Computed values

| compound | case | method | remark | result |
|---|---|---|---|---|
| sp²-bonded amorphous BN | reaction B-N + HBr → B-Br + H-N of one molecule with one B-N bond, reaction product for a single bond of length 1.44 Å selected for low TS energy, target B bound to 3 N, departing N bound to 3 B at 106° and 112° from the bond | r2SCAN+rVV10 | the glass is a bond-switching model; the molecule falls apart with no barrier; the attacked bond doesn't fully break | q_Bader(attacked B) 2.10 e; atoms-in-molecules (AIM) net charge of the leaving nitrogen -1.94 e; net Bader charge on the reacting molecule's Br -0.61 e; net Bader charge on the transferring H 0.45 e |
| borosilicate glass (Si30B8O72 model, Si:B = 15:4) | reaction B-O + H2 → B-H + H-O of one molecule with one B-O bond, reacted state of a reactive B–O bond of 1.38 Å, one chosen for a low product, attacked B bound to 3 O, leaving O bound to 2 B, angle 130° to the bond | r2SCAN+rVV10 | the glass is a bond-switching model | q_Bader(attacked B) 2.24 e; atoms-in-molecules (AIM) net charge of the leaving oxygen -1.44 e; net atomic charge of the molecule's attacking H from Bader analysis -0.62 e; net Bader charge on the transferring H 0.65 e |
| amorphous SiBCN with 8 at.% H (Si28B24N54C8H10 model) | reaction B-N + HBr → B-Br + H-N of one molecule with one B-N bond, at one 1.44 Å bond picked as typical, with the attacked B bonded to 2 N and 1 C, and the leaving N to 2 B and 1 Si at angles of 98° and 129° to the bond, with the molecule beside it, before it reacts | r2SCAN+rVV10 | the glass is a bond-switching model | q_Bader(attacked B) 2.07 e; atoms-in-molecules (AIM) net charge of the leaving nitrogen -2.28 e; net Bader charge on the reacting molecule's Br -0.12 e; net Bader charge on the transferring H 0.15 e |